When the reaction Mo((CH3)3CN)* → Mo(CH3C(CH2)(CH3)N)* + H* on Mo(321) is calculated with rev-vdW-DF2 (remark: this method missed its lab check), the barrier height from the adsorbed reactant to the transition state is 0.73 eV.
When Mo(NH)(PF3)3 adsorbed on Mo/N-terminated β-Mo2N(001) is calculated with rev-vdW-DF2 (remark: some starts fell apart, so it may be short-lived), the molybdenum–nitrogen bond length in the adsorbate is 2.17 Å.
When CH3C(O)O adsorbed on Cu(111) is calculated with rev-vdW-DF2 (remark: this method missed its lab check), the ΔE_form with CH4, H2O and H2 gases as the energy reference is 1.71 eV.
We ran LAK ΔSCF on r2SCAN geometries on an O atom (neighbours Zn at 1.99 Å (which has 5 O), Zn at 2.00 Å (4 O), Zn at 2.01 Å (4 O), In at 2.15 Å (5 O); 2.54 Å from the defect) at interstitial H (charge -1; as H on metal; nearest metals Zn at 1.6 Å, Zn at 1.8 Å, Zn at 2.3 Å, Zn at 3.1 Å and In at 3.3 Å) in amorphous In-Zn oxide (In:Zn = 1:2) (remark: not checked against measurements; a learned potential made the glass; usually not the lowest form at this charge; includes a lasting rearrangement of the glass; without the cell's charged background, about 0.2 eV higher per unit of positive charge) and found that its ΔBE(O 1s) relative to the O mean in the defect-free film is -0.47 eV.
When a Li(Si) center in 3C-carborundum [F-43m] (charge-neutral, N↑ − N↓ = 3) is calculated with HSE06 (remark: from a small supercell, whose images affect the defect strongly), the nearest-neighbor Li–C distance is 2.07 Å, the Li–C stretching force constant for the nearest C atom is 3.4 eV/Å², the 2nd to 4th shortest Li–C interatomic distance is 2.08 Å and the bond-stretching force constant between lithium and each of its 2nd to 4th closest carbon atoms is 2.9 eV/Å².
We ran ωB97M-V//ωB97X-D3(BJ) on the gas-phase release of a singly charged chlorine cation from WH2Cl2⁺ to form WH2Cl (remark: not checked against measurements) and found that its E_diss at 0 K is 9.21 eV.
When a pair of neutral Na and Sc atoms in vacuum (state: lowest found, energy reference: free atoms) is calculated with scalar-relativistic LDA (remark: not checked against measurements), the energy relative to the separated atoms at R = 0.9 Å is 83.83 eV, the energy relative to the separated atoms at R = 1 Å is 57.79 eV, the energy relative to the separated atoms at R = 1.1 Å is 39.27 eV, the energy relative to the separated atoms at R = 1.2 Å is 26.46 eV, the energy relative to the separated atoms at R = 1.3 Å is 17.92 eV and the energy relative to the separated atoms at R = 1.4 Å is 12.02 eV.
We ran r2SCAN+rVV10 on a slab model of the monoclinic Hf0.5Zr0.5O2 (111) surface (P21/c, free-standing, 5 cation layers) (alternating Hf/Zr layers, coverage of 5 H2O per 49 Å² surface cell on each side) (remark: not checked against measurements; some molecules are loosely bound and turn easily; sensitive to the arrangement of H) and found that its percentage change from bulk in the separation of cation layers 1 and 2 (labelled from the surface whose vacuum level is higher) is 0.1 %, its percentage change from bulk in the separation of cation layers 2 and 3 (labelled from the surface whose vacuum level is higher) is 0.2 %, its percentage change from bulk in the separation of cation layers 3 and 4 (labelled from the surface whose vacuum level is higher) is 0.2 % and its percentage change from bulk in the separation of cation layers 4 and 5 (labelled from the surface whose vacuum level is higher) is 0.1 %.
We ran LAK + Boltzmann transport with a constant mean free path on Nb2B3 [Cmcm] (r2SCAN structure, axes c < a < b) (remark: the same calculation in r2SCAN missed its lab check) and found that its normal Hall coefficient at 295 K (low field along a, negative for n-type conduction) is -0.598 ×10⁻¹⁰ m³/C, its ordinary Hall coefficient for B ∥ b and ωcτ ≪ 1 at 295 K (RH < 0 for electrons) is -0.111 ×10⁻¹⁰ m³/C, its weak-field ordinary Hall constant at 295 K for a c-axis field (positive if hole-like) is -0.752 ×10⁻¹⁰ m³/C and its direction-averaged initial slope dρ_H/dB of the ordinary Hall resistivity at 295 K (negative if electron-like) is -0.487 ×10⁻¹⁰ m³/C.
When the reaction MoF5* + H2 → MoHF4* + HF on amorphous Ta2O5 with an OH density of 4.7 per nm², holding the product of O-H* + MoF6 → O-MoF5* + HF (in-plane cell area 1.27 nm²) is calculated with r2SCAN+rVV10 (remark: not checked against measurements; one patch of a glass that a learned potential made; the gaseous product is hardly bound there; the precursor's own reaction is doubtful; the slab has a lower form), the adsorbed-product state energy with respect to the isolated reactants is 1.12 eV.
We ran r2SCAN-D4//ωB97X-D3(BJ) on gaseous HfO2 (name: hafnium dioxide) and found that its ionization energy (adiabatic) is 8.91 eV.
We ran r2SCAN ΔSCF on r2SCAN+rVV10 geometries on a C atom (in a molecule with no bond to the surface; bonded to 3 H and C; one of 4 alike) of intact adsorbed Si(OEt)4 on a-SiO2 (4.1 Si-CH3/nm²) (adsorbed at a surface density of 0.69 × 10¹⁴ per cm²) (remark: not checked against measurements; one small patch, and a learned potential made the glass) and found that its core-level C 1s binding-energy shift (relative to C bonded to 3 H and C in gaseous Si(OEt)4) is -1.12 eV, its initial-state part of the C 1s shift (relative to C bonded to 3 H and C in gaseous Si(OEt)4) is -0.24 eV and its final-state (screening) part of the C 1s shift (relative to C bonded to 3 H and C in gaseous Si(OEt)4) is -0.88 eV.